- WMo2O8 (P-3m1), sheet, 1 layer: DFT-HSE06 work function φ 5.99 eV
- SrClBr (P4/nmm), neutral Br self-interstitial, simulation box of 24 atoms: HISS calculated largest energy gap near the Fermi level 5.506 eV, calculated gap between the highest occupied and lowest unoccupied levels 0.000 eV, net spin magnetic moment per cell 1 μB, largest on-site spin moment 0.492 μB
- La2Zn3InAl4 (P-4m2): DFT-PBEsol average DOS within approximately ±0.4 eV of the Fermi level 0.267 states/eV per atom
- Pd₂AgSe₄ (I4₁/amd), Cu substitutional on Ag, site fraction 1/4: DFT-HSE06 substitutional energy -0.18 eV
- K2NiF4-type dicalcium silicate (100), 8.9 Å thick: SG4 CBM depth below vacuum 1.39 eV
- cadmium iodide (CdI₂), Br substitutional on I in a sheet, site fraction 1/24: DFT-HSE06 calculated largest energy gap near the Fermi level 3.467 eV, calculated gap between the highest occupied and lowest unoccupied levels 3.467 eV
- Nb3MoN4 (P-6m2), C substituting for N (next to 6 Nb), 1 in 16: DFT-PBEsol average DOS within approximately ±0.4 eV of the Fermi level 0.337 states/eV per atom
- Ti₄WIn₃ (P4/mmm), neutral vacancy on the In sublattice (13-fold site), 32-atom supercell, elemental reference states: r2SCAN+SOC (remark: doubtful: it includes the strain energy of another functional's geometry) formation energy 1.92 eV
- chalcopyrite copper gallium diselenide (110), 5.9 Å thick: DFT-r2SCAN specific surface energy 0.41 J m⁻²
- HfNb₂TiO₈ (C2), neutral vacancy on the O sublattice (next to 1 Hf and 2 Nb), simulation box of 36 atoms: HSE03 net spin magnetic moment per cell 2.005 μB, largest on-site spin moment 0.748 μB
- ScTi2Ga4 (I4/mmm), (101) surface, 16.6 Å film: r2SCAN+SOC average DOS within approximately ±0.2 eV of the Fermi level 0.822 states/eV per atom
- TiV₂, (101̄0)-oriented film, slab thickness of about 13 Å: optB88-vdW work function φ 3.64 eV